InN in F-43m, tungsten at the indium position (WIn), 1 in every 27 substituted; AM05 (remark: doubtful: it includes the strain energy of another functional's geometry); substitution energy E_sub 0.41 eV
Cu2ZnSnS4 in I-4, Fe substituting for Zn, 1 in 4; r2SCAN meta-GGA; substitution energy E_sub 0.83 eV